Simulation summary

According to SCAN, ordered Al$_{0.75}$Ga$_{0.25}$P [#215] (uniaxial strain ε = -1.5% along [001]) has a calculated direct band gap of 1.783 eV. According to DFT-PBE, NiAs-type NiBi has an average volume per atom of 19.8 A^3/atom.